DFT results

Crystal & Symmetry & System & Method & Result \\
\hline
BaPd(PO4)2 & R-3 & temperature: 600 K & r2SCAN & phonon thermal conductivity along the a axis 3.0 W/m-K; κ_lat (b axis) 3.0 W/m-K; lattice thermal conductivity along the c axis 1.6 W/m-K \\
fluoro-tremolite Ca2Mg5Si8O22F2 & - & - & r2SCAN & root-mean-square displacement of Ca along one axis at 0 K 0.049 Å; root-mean-square displacement of Mg along one axis at 0 K 0.049 Å; root-mean-square displacement of Si along one axis at 0 K 0.040 Å; root-mean-square displacement of O along one axis at 0 K 0.054 Å; root-mean-square displacement of F along one axis at 0 K 0.058 Å \\